First-principles data

La$_5$Co$_2$Te (space group I4/mcm) was studied in DFT-r2SCAN, where its average net Bader charge per La atom equals 0.94 e, its average net Bader charge per Co atom equals -1.60 e and its average net Bader charge per Te atom equals -1.47 e.
Mg$_2$TiRh$_5$B$_2$ (space group P4/mbm) was studied in DFT-r2SCAN, where its cell volume per atom equals 13 Å³ per atom.
Within r2SCAN+rVV10, Ag$_5$SbTe$_4$ (space group C2/m) is found to have a stiffness coefficient c$_{46}$ of -6.5 GPa.
Within DFT-r2SCAN, Ba$_4$In$_2$P (space group I4/mmm) is found to have a Re(ε) at 633 nm of 2.2 and a dielectric loss factor ε″ at 633 nm wavelength of 7.5.
Within r2SCAN+rVV10, Ba$_3$Sn$_2$Sb$_4$ (space group C2/c) is found to have an average Bader volume of Ba of 30.9 Å3, an average Bader volume of Sn of 29.4 Å3 and an average Bader volume of Sb of 50.5 Å3.
Li$_2$MnHfO$_4$ (space group I$\bar{4}$m2) was studied in r2SCAN+U, where its ab-plane hole mass equals 11 mₑ and its m$_h$* (∥ c) equals 37 mₑ.
Within DFT-HSE06, C$_{12}$H$_{24}$HgI$_2$O$_6$ (space group C2/m) is found to have a computed band gap of 4.2 eV.
Within DFT-r2SCAN, Mo$_6$Fe$_{11}$C$_5$ (space group C2/m) is found to have a N(E$_F$) of 0.57 per eV per atom.
Within DFT-r2SCAN, Ba$_2$PdAg (space group P2$_1$/m) is found to have a stiffness coefficient c$_{11}$ of 37.0 GPa, a stiffness coefficient c$_{12}$ of 20.6 GPa, a stiffness coefficient c$_{13}$ of 16.7 GPa, a stiffness coefficient c$_{22}$ of 44.3 GPa, a stiffness coefficient c$_{23}$ of 22.8 GPa and a stiffness coefficient c$_{33}$ of 45.7 GPa.
HfTi2Nb (space group P4/mmm) was studied in DFT-r2SCAN (remark: metallic, and in good metals electrons carry most of the heat), where its Pugh's ratio B/G equals 2.96, its longitudinal speed of sound equals 4.56 km s⁻¹, its transverse sound velocity equals 2.20 km s⁻¹, its Debye velocity equals 2.47 km s⁻¹, its Debye characteristic temperature equals 276 K and its minimum lattice thermal conductivity equals 0.70 W/m·K.
HfSi2 (space group Fddd) was studied in DFT-r2SCAN, where its zz component of the Hf electric-field-gradient tensor in its principal axis system equals 6.73 ×10²¹ V/m², its asymmetry parameter of the electric field gradient at Hf equals 0.52, its size of the Hf NMR quadrupolar coupling C$_Q$ equals 549 MHz, its highest-frequency Hf NQR line equals 114 MHz, its zz component of the Si electric-field-gradient tensor in its principal axis system equals -3.98 ×10²¹ V/m² and its asymmetry parameter of the electric field gradient at Si equals 0.18.
TbZnSn2 (space group P4/nmm) was studied in DFT-r2SCAN, where its zz component of the Zn electric-field-gradient tensor in its principal axis system equals -1.63 ×10²¹ V/m², its asymmetry parameter of the electric field gradient at Zn equals 0.00, its size of the Zn NMR quadrupolar coupling C$_Q$ equals 4.81 MHz and its highest-frequency Zn NQR line equals 1.44 MHz.